Calculated properties

reaction MoCp(CO)2(NO)(g) + 6 O2(g) → Mo(s) + 7 CO2(g) + 5/2 H2(g) + NO(g) by optB88-vdW//rev-vdW-DF2 (remark: this method missed its lab check, putting depositions too far uphill) -> electronic reaction energy -22.84 eV, reaction free energy with each gas at 1 bar (200 °C) -24.97 eV, reaction free energy with each gas at 1 bar (300 °C) -25.35 eV, reaction free energy with each gas at 1 bar (400 °C) -25.73 eV